{"formula": "the reaction Ti(N(CH3)2)2Cl2* → Ti(N(CH3)2)2Cl* + Cl* on Al-terminated Al3Ti(110)", "xc": "optB88-vdW//rev-vdW-DF2", "remark": "the same calculation in rev-vdW-DF2 missed its lab check", "barrier height from the adsorbed reactant to the transition state [eV]": 0.52, "ETS − E(gas-phase reactant) [eV]": -1.71}
{"formula": "reaction RuCp(CO)2* → RuCp(CO)* + CO* on Ru(0001)", "xc": "harmonic transition-state theory on RPBE//rev-vdW-DF2", "log10(k1/s⁻¹), forward step, T = 200 °C": 11.4, "log10(k1/s⁻¹), forward step, T = 300 °C": 11.7, "log10(k1/s⁻¹), forward step, T = 400 °C": 11.9, "log10 of the reverse reaction rate per site in s⁻¹ at unit coverages and 300 °C": 7.2}
{"formula": "ZrSiO₄", "sg": "I4₁/amd, tetragonal", "case": "La_Si center", "xc": "HSE06", "r_min(La–O), charge state q = -1 [Å]": 2.13, "magnitude of the La displacement from its lattice site for defect charge -1 [Å]": 0.80}
{"formula": "InGaZnO₄ with an amorphous structure", "case": "O atom (bonded to 1 In, 2 Ga and 1 Zn; to 1 In and 2 Ga without the defect; 3.10 Å from the defect) at an O vacancy holding one H (charge -1; as H on metal; the missing O was bonded to 1 In and 2 Ga; nearest metals Ga at 1.5 Å, Zn at 1.6 Å, Zn at 2.3 Å, Ga at 2.5 Å and Ga at 3.0 Å)", "xc": "r2SCAN", "remark": "not checked against measurements; a learned potential made the glass; metals trap two of the electrons, and in HSE06 such forms are almost never as stable as charge +1; without the cell's charged background, about 0.2 eV higher per unit of positive charge; with the core hole its sign may differ", "initial-state contribution to the O 1s binding energy shift from the average over O atoms in the defect-free film [eV]": 0.29, "initial-state chemical shift of the O 1s XPS binding energy from the same atom's defect-free value [eV]": -0.25}
{"formula": "gas-phase abstraction Ir(EtCp)(cod) + H → Ir(cyclo[C(CH2CH2)CHCHCHCH])(cod) + H2", "case": "cod: 1,5-cyclooctadiene", "xc": "transition-state theory with Eckart tunneling on ωB97M-V//ωB97X-D3(BJ)", "remark": "not checked against measurements", "log10 of the per-collision reaction probability at 100 °C in the high-pressure limit": -7.5, "log10 of the per-collision reaction probability at 200 °C in the high-pressure limit": -6.5, "log10 of the per-collision reaction probability at 300 °C in the high-pressure limit": -5.8, "log10 of the per-collision reaction probability at 400 °C in the high-pressure limit": -5.3}
{"formula": "bare (0001) surface of α-Al₂O₃", "case": "C atom (bonded to 3 H and C; 2.9 Å above the adsorbate-free surface's top heavy atom) of intact adsorbed AlEt3, at a coverage of 0.73/nm²", "xc": "PBEsol ΔSCF on r2SCAN+rVV10 geometries", "remark": "its lab check passed, but had no case like this; at best metastable, as a reacted form is lower", "BE(C 1s) relative to E_vac of the surface prior to adsorption (single-line experimental calibration) [eV]": 289.72}
{"formula": "amorphous-phase Hf₂Si₂O₅N₂", "case": "reaction Si-O + HF → Si-F + H-O of one molecule with one Si-O bond, at one 1.6 Å bond picked for a low transition state, with the attacked Si bonded to 3 O and 1 N, and the leaving O to 1 Si and 1 Hf at an angle of 137° to the bond", "xc": "r2SCAN+rVV10", "remark": "barely checked against measurements; a learned potential made the glass; other bonds change too; probably about 0.2 eV too low, to judge by coupled cluster on molecules; the search is unsure in glasses with a metal; the highest of 2 saddles; the attacked bond doesn't fully break", "transition-state energy relative to the gas-phase molecule and pristine glass [eV]": -0.52}
{"formula": "amorphous HfO₂ capacitor with TiN(001) electrodes and 5.2 excess O atoms per nm²", "case": "Hf atom (bonded to 6 O at 1.96 to 2.45 Å; 5.5 Å into the amorphous HfO2 from the electrode's outer plane) in a stack", "xc": "LAK ΔSCF on r2SCAN geometries", "remark": "atoms' shifts narrowly missed their lab check; one small model of the interface; the stack has a lower, rebuilt form; the oxide's binding energies are probably too high", "Hf 4f core-level shift relative to the free HfF₄ molecule (solid BE from EF, molecular BE from E_vac) [eV]": -8.74}
{"formula": "rock-salt MgO with 4 Be for Mg in 16 formula units", "case": "one quasi-random cell, (111) film at -2% biaxial strain, space group P1, pseudocubic axes a ≤ b ≤ c, single domain at 0 K and fixed strain", "xc": "LDA", "remark": "not checked against measurements; for one orientation of the dopants; r2SCAN+rVV10 missed a lab check of how strain shifts anatase's soft mode; r2SCAN+rVV10 misses the rise in permittivity seen in real (Be,Mg)O films", "through-thickness polarization induced by a 1 MV/cm field (polarity with the stronger response) [μC/cm2]": 0.83, "electrostatic energy density stored at 1 MV/cm in the dielectrically softer direction along the film normal [J/cm³]": 0.42}
{"formula": "an O vacancy near the interface of amorphous HfO2 on amorphous In2O3", "case": "0.3 Å into the amorphous In2O3 from interface 2, at a site bonded to 2 Hf + 2 In", "xc": "r2SCAN", "remark": "one site in one model; one charge is only metastable; the defect moves or rebonds away from this site; not converged with the cell's size; a lower structure may be missing; the same calculation in HSE06 missed its lab check", "thermodynamic transition level ε(+2/0) relative to the valence band maximum of amorphous In₂O₃ [eV]": 2.66}
{"formula": "a Si dangling bond (backed by three O) near the interface of SiO2 on the polar faces of 4H-SiC", "case": "4.6 Å into the amorphous SiO2 from interface 1, the Si face, (0001), of 4H-SiC against SiO2, total charge 0, reaction: Si-Cl + H2O → Si-OH + HCl", "xc": "r2SCAN + harmonic transition-state theory", "remark": "one path at one site in one model; an end point may not be fully relaxed; a higher saddle may be missing; the path dips below its end; the products have a lower arrangement; only H's modes are counted, with one too many at the saddle; no tunnelling; not checked against measurements", "KIE (kH/kD) of the reverse reaction at 125 °C": 0.5, "KIE (kH/kD) of the reverse reaction at 400 °C": 0.7}
{"formula": "otherwise clean Si(001)-2×1", "case": "reaction SH* → S* + H* (decomposition of an adsorbed fragment; the group's H moves to a surface Si atom that is two bonds from its site, and its S atom bonds to a surface Si atom that is two bonds from its site) at the two atoms of one dimer (Si-SH and Si-H), 2.36 nm² cell", "xc": "r2SCAN+rVV10", "remark": "not checked against measurements", "reaction energy to the product, at the best site found [eV]": -0.60}